HSE06 hybrid DFT run on interstitial O near the interface of Al2O3 on cation-terminated In0.5Ga0.5As(001), 0.7 Å into the In0.5Ga0.5As from interface 2, the lower cation-terminated (001) face of In0.5Ga0.5As against Al2O3, bonded to 1 As + 1 In at charge +2, bonded to 1 Al + 1 Ga + 1 In at charge -2 (remark: one site in one model; shallow levels aren't counted; includes a wider rearrangement of the stack; the defect moves or rebonds away from this site; a charge may be bound only by the small cell; its depth differs with its charge) finished: stable charge state at the VBM of In0.5Ga0.5As = 0.00 e, favored charge state under n-type-limit conditions, EF = EC of In0.5Ga0.5As = -2 e